PBEsol on HSE06 geometries predicts that the Ti(Zr)–N(O) center in monoclinic zirconium(IV) oxide (charge 0, spin 1/2, on the O site with 3 Zr at a mean 2.09 Å, about C1 symmetry, nucleus: Zr with 6 O at 2.03 to 2.28 Å and 1 N at 2.24 Å, 2.24 Å from the atom with the most spin) (remark: not checked against measurements; this charge is never the stable one) has an e²qQ/h (⁹¹Zr) of -27.4 MHz.